First-principles data

[r2SCAN] cubic O12Pb2Si3Te2 (P213, #198): net magnetization = 0.00 Bohr magnetons per atom